First-principles data

The reaction ZrCl4 → ZrCl3* + Cl* (dissociative adsorption) on clean amorphous InGaZnO₄ surface (A_cell = 1.16 nm²) was studied in HSE06-D3(BJ)//r2SCAN+rVV10 (remark: not checked against measurements; one patch of a glass that a learned potential made), where its E(pre-reaction complex) − E(surface) − E(gas-phase reactant) equals -3.86 eV, its E(product) − E(separated reactants) equals -3.49 eV and its reaction energy referenced to the separated reactants, for the most favourable site found equals -4.03 eV.